DFT results

When the band of the torsion of OH bonded to Si (one mode per cell) at the reacting site before the step Hf-O-H* + SiMe3(NMe2) → Hf-O-SiMe3* + HNMe2 (earlier: HfCl4 binds at O-H and loses Cl as HCl, then H2O replaces the grafted group's Cl with OH, releasing HCl (three times)) on α-cristobalite SiO2(101) with 4.9 single silanols per nm² (1.6 nm² cell) is calculated with GGA-PBEsol (remark: not checked against measurements; rough, from few k-points), the infrared intensity (per cell, summed over both in-plane directions) is 150 km/mol.